## FrZnCmTe3 (#63)
HSE results
theoretical direct band gap: 2.16 eV
theoretical electronic band gap Eg with SOC included: 1.89 eV

## C13H16N2O3Pd (P-1)
r2SCAN+rVV10 results
electron density-of-states effective mass: 6.8 mₑ
NC (300 K): 4.5e+20 cm⁻³
splitting between the lowest and second-lowest conduction bands: 0.02 eV
mh: 7.4 mₑ
hole DOS effective mass: 5.2 mₑ
VB effective density of states at 300 K: 3e+20 cm⁻³

## LiH4IO6·H2O (#2)
r2SCAN+rVV10 results
bulk modulus K: 37 GPa

## NH4V3O7 (P-1)
r2SCAN+U+rVV10 results
second-order elastic constant C11: 228 GPa
second-order elastic constant C12: 60.5 GPa
second-order elastic constant C13: 50.6 GPa
second-order elastic constant C22: 186 GPa
second-order elastic constant C23: 46.4 GPa
second-order elastic constant C33: 78.3 GPa

## Cu2MgSnTe4 (#82)
r2SCAN+rVV10 shifted to the HSE06 gap results
n∞: 3.35
ion-clamped dielectric constant: 11.2
589 nm refractive index: 2.74
static electronic birefringence: 0.081
birefringence at a wavelength of 589 nm: 0.045
photon energy at which the direct absorption coefficient reaches 1 μm⁻¹: 0.82 eV

## CsNa4Cu3F12 (Im-3)
r²SCAN results
modulus of rigidity (G): 19.1 GPa
E-modulus: 50.2 GPa
lateral contraction ratio ν: 0.32
crystal density: 3.95 g cm⁻³
incompressibility K: 45.4 GPa
universal anisotropy index A^U: 0.27

## Gd2HgO4 (#12)
r2SCAN shifted to the HSE06 gap results
photon energy at which the direct absorption coefficient reaches 1 μm⁻¹: 3.93 eV
theoretical absorption edge offset above Eg: 0.22 eV
photon energy at which the direct absorption coefficient reaches 10 μm⁻¹: 4.53 eV
α_dir(589 nm): 0.00 per μm
ideal solar cell efficiency for a 0.5 μm thick absorber with direct absorption only: 0.1 %

## monoclinic hafnium tetrafluoride
r²SCAN results
electron density-of-states effective mass: 1.2 mₑ
NC (300 K): 3.4e+19 cm⁻³
splitting between the lowest and second-lowest conduction bands: 0.97 eV
mh: 6.2 mₑ
hole DOS effective mass: 8.5 mₑ
VB effective density of states at 300 K: 6.2e+20 cm⁻³

## ZnCoTi(PO4)3 (#161)
r2SCAN+U results
B/G: 2.81
P-wave velocity VP: 7.83 km/s
shear-wave speed cs: 3.85 km/s
mean sound speed: 4.32 km/s
characteristic Debye temperature Θ: 563 K
κL,min: 1.7 W/mK

## HfMoAs (P-62m)
r²SCAN results
bulk modulus K: 196 GPa

## NaTlPu2Cl8 (P2/m)
r2SCAN+U results
6s orbital population per Tl atom (occupied states): 2.0
VBM-referenced center of mass of the occupied Tl 6s partial DOS: -3.16 eV
6p orbital population per Tl atom (occupied states): 0.7
6d orbital population per Pu atom (occupied states): 1.7
5f orbital population per Pu atom (occupied states): 5.2
VBM-referenced center of mass of the occupied Pu 5f partial DOS: -0.49 eV

## Rb2HfSe3 (#63)
r2SCAN+rVV10 results
Vzz(Rb): -3.23 ×10²¹ V/m²
ηQ(Rb): 0.99
Rb quadrupolar coupling magnitude: 10.4 MHz
frequency of the uppermost Rb NQR line: 6.01 MHz
Vzz(Hf): 7.82 ×10²¹ V/m²
ηQ(Hf): 0.93